Pb substituting for Sb (next to 2 S, 1 Se and 3 Te) in Sb2SeSTe [P2/m] (1 in 16) was studied in PBE+D3(BJ) (remark: doubtful), where its substitutional energy equals -0.36 eV.